{"formula": "reconstructed amorphous Al2O3 with OH, plus 1.8 HF per nm²", "case": "recoil ejection of AlF2 from the surface, kick along the outward normal to the group AlF2 as a whole, which has 2 Al-O bonds to the surface and whose Al lies 1.68 Å below the highest atom, 1.11 nm² cell at 0 K, one trajectory after a recoil of 18.77 eV, the departing fragment being the kicked atoms with any ligands that hung on them, less any that have broken away", "xc": "r2SCAN molecular dynamics", "remark": "may be off, as the trajectory didn't conserve energy well; a learned potential made the glass", "force pulling the departing fragment back at t = 62.96 fs [eV/Å]": 3.60, "force pulling the departing fragment back at t = 76.46 fs [eV/Å]": 3.44, "force pulling the departing fragment back at t = 94.43 fs [eV/Å]": 3.38, "force pulling the departing fragment back at t = 141.91 fs [eV/Å]": -1.77, "force pulling the departing fragment back at t = 256.81 fs [eV/Å]": 1.14}
{"formula": "α-cristobalite SiO2(101) with 4.9 single silanols per nm², then modified (added HF: 4.9 per nm²)", "case": "recoil ejection of F from the surface, kick along the outward normal to the F atom, which has no covalent bonds to the surface and lies 1.97 Å below the highest atom, 1.63 nm² cell at 0 K, one trajectory after a recoil of 3.608 eV, the departing fragment being the kicked atoms with any ligands that hung on them, less any that have broken away", "xc": "r2SCAN molecular dynamics", "remark": "may be off, as the trajectory didn't conserve energy well", "force pulling the departing fragment back at t = 8.79 fs [eV/Å]": 4.99, "force pulling the departing fragment back at t = 23.79 fs [eV/Å]": -0.27, "force pulling the departing fragment back at t = 39.16 fs [eV/Å]": 0.51, "force pulling the departing fragment back at t = 53.6 fs [eV/Å]": 4.68, "force pulling the departing fragment back at t = 68.94 fs [eV/Å]": -0.53, "force pulling the departing fragment back at t = 84.17 fs [eV/Å]": -0.65}